{"compound": "Mo3Mn3Sn2", "space_group": "Pm", "method": "MACE-MPA-0 (machine-learned potential)", "remark": "without LO-TO splitting", "top optical phonon [cm-1]": 208}
{"compound": "trigonal AlGaInN3", "space_group": "P3m1", "method": "PET-OMat-S (machine-learned potential)", "remark": "without LO-TO splitting", "top optical phonon [cm-1]": 742}